formula & space group & system & theory & remark & substitution energy E_sub [eV] \\
\hline
Ru2B3 & P63/mmc, hexagonal & N at the B position (N_B) (6-fold site), 1 in 24 & MACE-MPA-0 (machine-learned potential) & - & 1.79 \\
LaNiIn & P31m & Cd substituting for In, 1 in 9 & mBEEF & doubtful: it includes the strain energy of another functional's geometry & 0.51 \\
Ga9Zn2Ca3 & C2/m, monoclinic & Ba at the Ca position (Ba_Ca) (12-fold site), 1 in 6 & DFT-r2SCAN & - & 0.40 \\
HgCd4MgTe6 & Cm, monoclinic & P at the Te position (P_Te) (site 1 of 6), 1 in 18 & MACE-MPA-0 (machine-learned potential) & - & 0.90 \\
Al2Ga3CuO8 & Imm2, orthorhombic & N at the O position (N_O) (next to 2 Al and 2 Ga), 1 in 16 & r²SCAN+rVV10 & - & 2.68 \\
Al12W & Im-3, cubic & Na at the Al position (Na_Al), 1 in 24 & DFT-PBEsol & - & 1.74 \\
CaAsSe3 & P1, triclinic & Sb at the Se position (Sb_Se) (site 4 of 6), 1 in 18 & DFT (LDA) & doubtful: it includes the strain energy of another functional's geometry & 1.25 \\
Hf3Ti2Ge3 & P63/mcm & Sn substituting for Ge, 1 in 12 & r²SCAN+SOC & doubtful: it includes the strain energy of another functional's geometry & 1.15 \\